Crystal; System; Theory; Remark; Result
Co(EtCp)2 adsorbed on Si-terminated CoSi2(111); -; RPBE//rev-vdW-DF2; the same calculation in rev-vdW-DF2 missed its lab check; "chemisorption or physisorption energy (negative if bound) -0.57 eV; energy of formation from Co(s), CH₄(g) and H₂(g) 15.99 eV"
Cl2 adsorbed on Ge(100)-(2×1), with one Cl on each dimer atom; coverage 0.78 per nm², intact; rev-vdW-DF2//r²SCAN+rVV10; "not checked against measurements; at best metastable, as a reacted form is lower in r2SCAN+rVV10"; E_slab+ads − E_slab − E_ads,free -0.17 eV
CH₃NC(CH₃)NCH₂ adsorbate on Rh(111); -; r²SCAN+rVV10//rev-vdW-DF2; "the same calculation in rev-vdW-DF2 missed its lab check; the slab's lower magnetic state isn't used"; "chemisorption or physisorption energy (negative if bound) -3.44 eV; formation energy relative to CH₄(g), NH₃(g) and H₂(g) 3.48 eV"
CH₄ on fluorinated m-HfO₂(1̄11), surface F density 18.3 × 10¹⁴ cm⁻²; molecular adsorption, coverage 0.76 nm⁻²; RPA+rSE@PBEsol//r²SCAN+rVV10; "not checked against measurements; the surface is metastable, as it has a lower form"; E_slab+ads − E_slab − E_ads,free -0.17 eV
(3-dimethylaminopropyl)dimethylindium adsorbed on bare bixbyite In2O3(111); coverage 0.56 per nm², intact; r²SCAN+rVV10; "not checked against measurements; partly dissociated, with a bond stretched by over 18%; electrons probably enter the slab's conduction band, so it's sensitive to the cell and method; a lower structure may have been missed"; E_slab+ads − E_slab − E_ads,free -2.59 eV
cyclo[CH(CH₂CH₃)CH₂CH₂CH₂CH₂]* on Al/Ni-terminated NiAl(110); -; r²SCAN+rVV10//rev-vdW-DF2; the same calculation in rev-vdW-DF2 missed its lab check; "chemisorption or physisorption energy (negative if bound) -0.58 eV; formation energy relative to CH₄(g) and H₂(g) 4.69 eV"
AlMe2(OiPr) adsorbed on bare Si(100), with buckled dimers (p(2×2)); molecular adsorption, coverage 0.85 nm⁻²; r²SCAN+rVV10; "this method missed its lab check; counts from the monomer, though the vapour can be largely dimers; at best metastable, as a reacted form is lower in r2SCAN+rVV10"; E_slab+ads − E_slab − E_ads,free -2.83 eV
PH₃ on clean β-Si₃N₄(0001); molecular adsorption, coverage 0.67 nm⁻²; RPBE-D3//r²SCAN+rVV10; "not checked against measurements; the surface is metastable, as it has a lower form; at best metastable, as a reacted form is lower in r2SCAN+rVV10"; E_slab+ads − E_slab − E_ads,free -1.64 eV
SiMe2(NMe2)2 adsorbed on amorphous SiO2 with 2.1 OSiMe3 and 2.1 OH per nm²; molecular adsorption, coverage 0.69 nm⁻²; ωB97M-V//r²SCAN+rVV10; "not checked against measurements; one small patch, and a learned potential made the glass; the surface is metastable, as it has a lower form"; E_slab+ads − E_slab − E_ads,free -0.81 eV
F adatom on clean Cu(111); adsorbate density 1.14 nm^-2; RPBE; the same calculation in r2SCAN+rVV10 missed its lab check; "E_slab+ads − E_slab − E_ads,free -3.63 eV; ΔE_ads relative to ½ F₂(g) -2.65 eV"
TiCl₄ adsorption complex on clean Re(0001); molecular adsorption, coverage 0.95 nm⁻²; r²SCAN+rVV10; this method missed its lab check; E_slab+ads − E_slab − E_ads,free -3.16 eV
SiHMe3 adsorbed on hydroxylated anatase TiO2(001), with 4.7 terminal OH per nm²; molecular adsorption, coverage 0.78 nm⁻²; r²SCAN+rVV10; "not checked against measurements; the real surface's reconstruction is left out"; E_slab+ads − E_slab − E_ads,free -0.48 eV